Calculated properties

Task: estimate the HSE06 with spin–orbit coupling result for mobile electrons in majindeite (Mg2Mo3O8).
Answer: Seebeck coefficient at 900 K (doping 1e+18 per cm³) -828 μV/K, Seebeck coefficient at 900 K (doping 1e+19 per cm³) -630 μV/K, Seebeck coefficient at 900 K (doping 1e+20 per cm³) -431 μV/K and Seebeck coefficient at 900 K (doping 1e+21 per cm³) -233 μV/K

Q: What does HSE06 with spin–orbit coupling give for mobile electrons in bismuth copper selenide (BiCuSe2) (space group Pnma, No. 62)?
A: The Seebeck coefficient at 900 K (doping 1e+18 per cm³) is -242 μV/K, the Seebeck coefficient at 900 K (doping 1e+19 per cm³) is -478 μV/K, the Seebeck coefficient at 900 K (doping 1e+20 per cm³) is -342 μV/K and the Seebeck coefficient at 900 K (doping 1e+21 per cm³) is -156 μV/K.

Q: What does HSE06 with spin–orbit coupling give for p-type conduction in ScNb3(PO4)6 (space group R3, No. 146) (remark: The holes are so heavy that they may hop rather than move in bands, which the calculation assumes)?
A: The Seebeck coefficient at 900 K (doping 1e+18 per cm³) is 827 μV/K, the Seebeck coefficient at 900 K (doping 1e+19 per cm³) is 629 μV/K, the Seebeck coefficient at 900 K (doping 1e+20 per cm³) is 430 μV/K and the Seebeck coefficient at 900 K (doping 1e+21 per cm³) is 230 μV/K.

Q: What does r2SCAN with spin–orbit coupling give for p-type conduction in marcasite-type ruthenium diantimonide (space group Pnnm, No. 58) (remark: The undoped crystal's own electrons and holes change the coefficient by 10 μV/K or more up to 10¹⁸ per cm³ at 300 K, up to 10²⁰ at 600 K and up to 10²⁰ at 900 K, and the second set's often at heavier doping and lower temperature too. Those values hang on the gap, and on giving electrons and holes the same relaxation time. HSE06 gives these bands a gap of 0.52 eV)?
A: The Seebeck coefficient at 900 K (doping 1e+18 per cm³) is 72 μV/K, the Seebeck coefficient at 900 K (doping 1e+19 per cm³) is 91 μV/K, the Seebeck coefficient at 900 K (doping 1e+20 per cm³) is 209 μV/K and the Seebeck coefficient at 900 K (doping 1e+21 per cm³) is 172 μV/K.